Formula & Space group & Case & Functional & Remark & ω_max(Γ) [cm⁻¹] \\
\hline
Tl₂MoO₂S₂ & C2/c & cell parameters taken from K₂MoO₂S₂ & SevenNet-l3i5 (machine-learned potential) & without LO-TO splitting & 811 \\
BaPdZnIn & R3m & - & HSE06 & without LO-TO splitting & 172 \\